NaMn4CoBi4 in C2/m
functional: DFT-r2SCAN
heat of formation: 0.0 eV/atom

NbReO6 in R3m, #160
functional: HSEsol
magnetic moment: 0.0 Bohr magnetons per atom